Q: What does DFT (r2SCAN) give for FeCo3Ni2(10-10) [P-62m, #189]?
A: The surface formation energy is 2.43 J/m^2.

Q: What does DFT (r2SCAN) give for Nb4V3Mn11(10-10) [P-3m1, #164]?
A: The surface formation energy is 2.21 J/m^2.

Q: What does DFT (r2SCAN) give for the (0001) surface of CuZr2N3 [R3m] (remark: may be polar)?
A: The surface formation energy is 1.68 J/m^2.

Q: What does DFT (r2SCAN) give for RbBe2(BO3)F2(10-14) [R32, #155]?
A: The surface formation energy is 0.51 J/m^2.

Task: estimate the DFT (r2SCAN) result for the (120) surface of Ta2IrSi [P42/n].
Answer: surface formation energy 2.45 J/m^2

Q: What does DFT (r2SCAN) give for the (101) surface of Sc5Co2Pd4Sn2Sb3 [I-4m2]?
A: The surface formation energy is 1.44 J/m^2.

Q: What does DFT (r2SCAN) give for ScPtAs(331) [F-43m, #216]?
A: The surface formation energy is 1.54 J/m^2.

Task: estimate the DFT (r2SCAN) result for the (113) surface of FeBeSi [Fdd2] (no spin) (remark: may be polar).
Answer: surface formation energy 2.52 J/m^2

Q: What does DFT (r2SCAN) give for Mn5O8(31-1) [C2/m, #12]?
A: The surface formation energy is 0.96 J/m^2.

Task: estimate the r²SCAN+rVV10 result for LiZnIn3Bi4(110) [P-43m, #215].
Answer: surface formation energy 0.46 J/m^2

Q: What does r²SCAN+U give for Ni3MnFe2O8(001) [Imma, #74] (remark: may be polar)?
A: The surface formation energy is 1.58 J/m^2.

Q: What does DFT (r2SCAN) give for the (210) surface of LaWO3 [Pnma] (remark: perhaps lowered by a distortion)?
A: The surface formation energy is 1.37 J/m^2.

Q: What does r²SCAN+rVV10 give for KNbSe2(0001) [P6_3/mmc, #194]?
A: The surface formation energy is 0.65 J/m^2.

Q: What does r²SCAN+rVV10 give for the (010) surface of RhBi2 [P21/c]?
A: The surface formation energy is 1.02 J/m^2.

Task: estimate the DFT (r2SCAN) result for Sr2Th4H13(013) [Pmm2, #25].
Answer: surface formation energy 0.82 J/m^2

Q: What does DFT (r2SCAN) give for MnFe5(10-10) [P6_3mc, #186]?
A: The surface formation energy is 1.84 J/m^2.

Task: estimate the DFT (r2SCAN) result for Ni4Sb3Te2(0001) [P-6m2, #187] (no spin).
Answer: surface formation energy 0.08 J/m^2

Task: estimate the DFT (r2SCAN) result for Ag2CrCO2F6(001) [P-1, #2].
Answer: surface formation energy 0.08 J/m^2

Q: What does DFT (r2SCAN) give for Nb6Mn6ZnGaSi4(20-21) [P3, #143]?
A: The surface formation energy is 2.33 J/m^2.

Task: estimate the DFT (r2SCAN) result for fcc FeH(311).
Answer: surface formation energy 1.43 J/m^2

Task: estimate the DFT (r2SCAN) result for NbP(103) [I4_1md, #109].
Answer: surface formation energy 2.30 J/m^2

Task: estimate the DFT (r2SCAN) result for the (110) surface of RbLi(NO3)2 [I-42d].
Answer: surface formation energy 0.19 J/m^2

Task: estimate the DFT (r2SCAN) result for the (010) surface of AgInS2 [Pna21].
Answer: surface formation energy 0.42 J/m^2

Q: What does DFT-PBEsol give for Co3Ni3C(2-1-11) [P31m, #157]?
A: The surface formation energy is 2.20 J/m^2.